r2SCAN+rVV10 predicts that NaBiTiO4(100) [Pbcm, no. 57] has an EA (semi-local DFT) of 2.40 eV and a semilocal ionisation potential IP = E_vac − E_V of 4.95 eV.